Mg2Ga2O2Se3 in P-3m1, no. 164 | HSE06+D3(BJ) | V/N 17.6 Å³/atom
La3LuBiSb3 in Amm2, no. 38, (001) in-plane biaxial strain of -0.75% | r2SCAN meta-GGA | DOS within ~0.2 eV of E_F 0.094 states/eV per atom | strain energy 1.445 meV/atom | ⟨σ_∥⟩ (tension positive) -0.841 GPa